First-principles data

compound & space group & system & method & theoretical band gap Eg [eV] \\
\hline
Ge1 O4 Ti1 & Cmmm & cell parameters taken from GeSiO₄ & PBE0 & 3.93 \\
Cd1 S5 Se1 Zn5 & P3m1 & - & HSE06@PBE & 2.18 \\